MACE-MPA-0 (machine-learned potential) run on PdPtAgGa in I4/mmm, -2% biaxial strain in the (001) plane finished: lowest ω_opt(Γ) (< 0 if imaginary) = 66.50 1/cm
PBEsol run on SrTiN₂ in R3̄m, rhombohedral finished: lowest ω_opt(Γ) (< 0 if imaginary) = -137.1 1/cm
GFN1-xTB (tight binding) run on SnBi₂Se₂Te₂ in R3m, rhombohedral, (0001)-plane biaxial strain: +0.8% finished: lowest ω_opt(Γ) (< 0 if imaginary) = 28.20 1/cm
vdW-DF3-opt2 run on NaGaO₂ in R3̄m, rhombohedral (remark: doubtful) finished: lowest ω_opt(Γ) (< 0 if imaginary) = 167.5 1/cm